Simulation summary

When Mg8Hg3ZrS12 (P1) is calculated with HSE06, the calculated least direct gap is 1.80 eV. We ran HSE06 on orthorhombic sodium tantalate (#62) and found that its net magnetic moment is 0.00 μB per atom. We ran r2SCAN on Ir2ZrIn (I4/mmm) and found that its density is 14.35 g/cm³, its energy above competing phases is -22 meV/atom, its cohesive energy is 6.31 eV/atom and its states at Fermi level is 0.23 per eV per atom. We ran r2SCAN on rhombohedral Cd2SnO4 (cadmium stannate) (#148) and found that its density is 6.31 g/cm³, its energy above competing phases is 149 meV/atom and its cohesive energy is 3.79 eV/atom. We ran PBEsol on the (10-13) surface of ThPdSi (P63mc) and found that its surface energy is 1.63 J/m². We ran r2SCAN on Ba3(PSe4)(PO4) (P-1) and found that its shear modulus is 15 GPa and its Young's modulus is 39 GPa. We ran r2SCAN+rVV10 on NaPd2Se3 (P-3m1) and found that its density is 5.94 g/cm³, its energy above competing phases is 7 meV/atom and its cohesive energy is 3.61 eV/atom. We ran r2SCAN on tetragonal Sc4In2C (scandium indium carbide) (#139) (remark: the magnetic order is undecided) and found that its largest atomic moment is 0.04 μB, its magnetisation is 0.03 T and its size of the spin polarisation at Fermi level is 36 %. When the (11-1) surface of Sr8Ta15PO48 (P1) is calculated with r2SCAN, the surface energy is 0.95 J/m². We ran r2SCAN+rVV10 on tetragonal Ga2 Si1 Te1 (#122) and found that its net magnetic moment is 0.00 μB per atom. When HfSnO4 (P2/c) is calculated with r2SCAN, the formation energy is -2.82 eV per atom. When orthorhombic Fe3GaSi2 (iron gallium silicide) (#19) is calculated with r2SCAN, the largest atomic moment is 1.80 μB, the magnetisation is 0.74 T, the size of the spin polarisation at Fermi level is 59 % and the lead of parallel spins over the best other order is 36 meV per magnetic atom. We ran PBEsol on cubic Ti3GaC (titanium gallium carbide) (#221) and found that its bulk modulus is 166 GPa. We ran band alignment in G0W0 (on r2SCAN's bands) on the (100) surface of cubic K3 Sb1 Se3 (#198) (remark: about 0.7 eV less on a face of like energy) and found that its margin for making hydrogen at pH 7 by G0W0 is 2.51 eV. When monoclinic Rb3Cu8Se6 (rubidium copper selenide) (#12) is calculated with r2SCAN+rVV10, the formation energy is -0.56 eV per atom. When triclinic MoNCl3 (molybdenum nitride trichloride) (#2) is calculated with r2SCAN+D4, the barrier to sliding is 3.47 meV/Å² and the barrier to sliding, at the harder gap if there are two is 3.47 meV/Å².